{"formula": "Zr in place of one Mo atom in the top plane of the Mo(111) surface", "xc": "rev-vdW-DF2", "vertical offset of Zr above the highest atoms of the clean substrate [angstrom]": 0.31, "off-site displacement of Zr [angstrom]": 0.31, "nearest-neighbor Zr–Mo distance [angstrom]": 2.76, "Bader charge on Zr [e]": 0.88, "greatest distance moved by a host atom [angstrom]": 0.05}
{"formula": "Zr in place of one Mo atom 4.6 Å below the Si-terminated hexagonal MoSi2(10-11) surface", "xc": "rev-vdW-DF2", "vertical offset of Zr above the highest atoms of the clean substrate [angstrom]": -4.51, "off-site displacement of Zr [angstrom]": 0.06, "nearest-neighbor Zr–Si distance [angstrom]": 2.60, "nearest-neighbor Zr–Mo distance [angstrom]": 3.14, "Bader charge on Zr [e]": 1.16, "greatest distance moved by a host atom [angstrom]": 0.11}